compound  space group  functional  remark  result
Y₃NiPd  Pnnm  r2SCAN meta-GGA  -  density 6.04 g/cm³; energy above competing phases 12 meV/atom; cohesive energy 4.74 eV/atom; states at Fermi level 0.81 per eV per atom
BiSi₃Te₆  C2/m  r2SCAN+rVV10  -  volume 33.3 Å³/atom
YAgHfSe₄  P4₁22  HSE06 hybrid DFT  -  volume 26.9 Å³/atom
Sc₂Fe₃Si₅  P4/mnc  r2SCAN meta-GGA  the magnetic order is undecided  magnetic moment 0.00 μB/atom